crystal, system, method, remark, result
"near-interface O vacancy with 2 N substituted for 2 O beside it, for amorphous Al2O3 on amorphous SiO2", 0.6 Å from interface 1 on the amorphous Al2O3 side, r²SCAN, one site in one model; the glass itself may hold the carrier; involves a charge at which two N have bonded as N2 or its anion; the defect moves or rebonds away from this site; includes a wider rearrangement of the stack; an unsure charge correction; the same calculation in HSE06 missed its lab check, +3/0 trap level above the valence band edge of amorphous Al2O3 0.80 eV
indium vacancy near the interface between Al2O3 and As-terminated In0.5Ga0.5As(001), "distance 5.4 Å into In0.5Ga0.5As from interface 2, As-terminated (001) lower face of In0.5Ga0.5As meeting Al2O3, site coordinated by 4 As", HSE06, one site in one model; a metastable level; the defect moves or rebonds away from this site; this method missed its lab check, "+1/0 trap level above the valence band edge of amorphous Al2O3 4.07 eV; EC − Et (+1/0, a-Al2O3) 1.36 eV"